With Meep, on r2SCAN+U with the gap of HSE06, we obtain for Y2MoO6 (C2/c) a wire-grid extinction ratio at 193 nm of 20.7 dB and a wire-grid transmittance at 193 nm of 37 %.
With Meep, on r2SCAN, we obtain for tetragonal LaMg4Tl2 (P42/mnm) a wire-grid extinction ratio at 193 nm of 2.4 dB and a wire-grid transmittance at 193 nm of 26 %.
With Meep, on r2SCAN with the gap of HSE06, we obtain for trigonal PbS7Sb4 (P-3m1) a wire-grid extinction ratio at 193 nm of 12.4 dB and a wire-grid transmittance at 193 nm of 26 %.
Calculations on Ca3Zr2O7 (I4/mmm) with Meep, on r2SCAN with the gap of HSE06 yield a wire-grid extinction ratio at 193 nm of 16.1 dB and a wire-grid transmittance at 193 nm of 26 %.
Calculations on orthorhombic lithium trisilicate (Li2Si3O7) (Pbcm) with Meep, on r2SCAN with the gap of HSE06 yield a wire-grid extinction ratio at 193 nm of 0.1 dB and a wire-grid transmittance at 193 nm of 97 %.
With Meep, on r2SCAN+U with the gap of HSE06, we obtain for wolframite-type manganese(II) molybdate a wire-grid extinction ratio at 193 nm of 30.4 dB and a wire-grid transmittance at 193 nm of 29 %.
With Meep, on r2SCAN with the gap of HSE06, we obtain for triclinic copper(II) metavanadate (CuV2O6) (P-1) a wire-grid extinction ratio at 193 nm of 42.1 dB and a wire-grid transmittance at 193 nm of 26 %.
Calculations on AlVO3 (R-3) with Meep, on r2SCAN+U with the gap of HSE06 yield a wire-grid extinction ratio at 193 nm of 10.1 dB and a wire-grid transmittance at 193 nm of 55 %.